Calculated properties

hybrid DFT (HSE06) gives CaAg2GeSi (I4mm) (remark: doubtful: it includes the strain energy of another functional's geometry) a heat of formation of -0.26 eV per atom. BEEF-vdW predicts that Hf2Pd3In (P-3m1) (remark: doubtful: it includes the strain energy of another functional's geometry) has a heat of formation of -0.61 eV per atom. OFR2 gives NbAu4 (I4/mmm) (remark: doubtful: it includes the strain energy of another functional's geometry) a heat of formation of -0.10 eV per atom. DFT (LDA) predicts that Ba8CaSe3Te6 (P31m) has a heat of formation of -1.87 eV per atom.